DFT results

crystal  space group  case  method  remark  result
beta-gallium(III) oxide  -  interstitial H paired with a S-on-O substitution (H$_{i}$–S$_{O}$)  HSE06 hybrid DFT  S_O–H_i(+5) may not be converged; the host may rearrange around S_O–H_i(+5); S_O(+4) may not be converged; the host may rearrange around S_O(+4)  binding energy (positive if they attract) (Fermi level at the host's own trapped hole's level) -1.00 eV
palladium selenite (PdSeO$_{3}$)  P2$_{1}$/m  Pd self-interstitial (Pd$_{i}$)  r2SCAN+rVV10 with HSE06 band edges  -  unpaired electrons (charge +2) 0.00; unpaired electrons (charge +1) 1; unpaired electrons (charge 0) 0.00; unpaired electrons (charge -1) 1
tristrontium tungstate (Sr$_{3}$WO$_{6}$)  R-3  O self-interstitial (O$_{i}$)  r2SCAN with HSE06 band edges  -  transition level above valence band (+2/+1) 0.57 eV; transition level below conduction band (+2/+1) 4.16 eV; transition level above valence band (+1/0) 1.35 eV; transition level below conduction band (+1/0) 3.38 eV; transition level above valence band (0/-2) 2.67 eV; transition level below conduction band (0/-2) 2.07 eV
SrSnO3  Imma  La on Sr's site, in the growth that favours it most  r2SCAN with HSE06 band edges  further charges may be stable; The perfect crystal gains by a distortion that a defect or a carrier set off in another calculation, so it is probably unstable at 0 K, and these numbers are for the undistorted form  formation energy with Fermi level in mid gap -1.33 eV